1. Sc3H2FBr3I3 (space group Cm, monoclinic): rVV10 (remark: doubtful) direction-averaged hole mass m_h (harmonic mean) 0.798 m0
2. Zn2Cd2SeTe3 (space group Pmm2, orthorhombic): TASK direction-averaged hole mass m_h (harmonic mean) 0.292 m0